First-principles data

| crystal | case | theory | remark | electronic reaction energy [eV] | reaction free energy with each gas at 1 bar (200 °C) [eV] | reaction free energy with each gas at 1 bar (300 °C) [eV] | reaction free energy with each gas at 1 bar (400 °C) [eV] |
|---|---|---|---|---|---|---|---|
| reaction Ru(acac)2(CO)2(g) + 1/9 (CH3)3CNH2(g) → Ru(s) + Hacac(g) + 16/9 CH3CCH(g) + 2 CO2(g) + 1/9 HCN(g) | Hacac: acetylacetone (enol), acac: acetylacetonate | optB88-vdW//rev-vdW-DF2 | this method missed its lab check, putting depositions too far uphill | 3.72 | 0.60 | 0.01 | -0.57 |